First-principles data

Compound, Case, Method, Remark, Total reaction energy per atom removed [eV]
LiF(100) facet, "reaction Li* + F* + 2 PEt3(g) → Li vacancy + LiF(PEt3)2(g) at a top Li atom (originally bonded to 5 F), 1.18 nm² cell", ωB97M-V//r2SCAN+rVV10, not checked against measurements, 2.66